Calculations on Y2PtAl intermetallic (P2_1/m) with r²SCAN yield a DOS at E_F of 0.66 per eV per atom. With r²SCAN, we obtain for Y3Cu7Zn2 intermetallic (R-3m) a reflectance at a wavelength of 450 nm of 53 %, a reflectance at a wavelength of 550 nm of 63 %, a reflectance at a wavelength of 633 nm of 70 % and a reflectance at a wavelength of 650 nm of 71 %. Calculations on TiRu4Al3 intermetallic (I4/mmm) with r²SCAN yield a per-atom electron population of the occupied Ti(3d) states of 2.7, an occupied Ti 3d band center relative to the Fermi level of -2.25 eV, a per-atom electron population of the occupied Ru(4d) states of 7.5, an occupied Ru 4d band center relative to the Fermi level of -2.17 eV, a per-atom electron population of the occupied Al(3p) states of 2.1 and an occupied Al 3p band center relative to the Fermi level of -3.42 eV. Calculations on Zr2Cu2Ga intermetallic (P4/mbm) with r²SCAN yield an ε_2^inter(3 eV) of 11 and an ε_2^inter(5 eV) of 9.8. With r²SCAN, we obtain for VRuRhGe (vanadium ruthenium rhodium germanide) (I-4m2) a bare plasma frequency ω_pl of 3.51 eV, a v_F,rms of 3.38 ×10⁵ m/s, a λ × ρ_0 of 15.4 ×10⁻¹⁶ Ω m², a smallest intraband plasma frequency of 2.22 eV, a max. plasma freq. of 5.20 eV and a resistivity scaling figure of merit ρλ for the best axis of 7.81 ×10⁻¹⁶ Ω m². Calculations on L12 CrPd3 with r²SCAN yield a ΔE_f of -0.16 eV per atom. Calculations on Ba3In2Sn4 intermetallic (C2/m) with r²SCAN yield an ε_2^inter(3 eV) of 17 and an ε_2^inter(5 eV) of 5.4. With r²SCAN+rVV10, we obtain for CdAsCl (P2_1/m) an E_hull of 77 meV per atom, a cohesion energy of 2.60 eV per atom and a D_calc of 5.01 g/cm^3. With r²SCAN+rVV10, we obtain for La6InSb2Te3 (C2/m) a G-modulus of 28.7 GPa, an E of 73.4 GPa, a ν of 0.28, a D_calc of 6.31 g/cm^3, a bulk modulus of 55.3 GPa and a universal anisotropy index (5G_V/G_R + K_V/K_R − 6) of 2.6. With r²SCAN, we obtain for Ag2Au8Ge (silver gold germanide) (P4/mmm) an ε_2^inter(3 eV) of 6.9 and an ε_2^inter(5 eV) of 4.7. With r²SCAN, we obtain for Zr2Fe5B4 (Fmmm) a B_0 of 188 GPa. Calculations on Cu(VO)2(PO4)2 (P2_1/c) with HSE06 yield a maximum absolute site-projected moment within Cu spheres of 0.77 Bohr magnetons and a maximum absolute site-projected moment within V spheres of 0.74 Bohr magnetons.